DFT results

compound & space group & method & result \\
\hline
Ta3W2CN4 & P3m1 & DFT-r2SCAN & density of states within about 0.2 eV of the Fermi energy 0.219 states/eV per atom; G$_{Hill}$ 240.7 GPa; Young's modulus (Voigt–Reuss–Hill average) 593.9 GPa; C11 681.9 GPa; C12 205.0 GPa; C13 189.5 GPa \\
tetragonal InAlB$_2$As$_4$ & I-42m & DFT-PBEsol & K$_0$ 89 GPa \\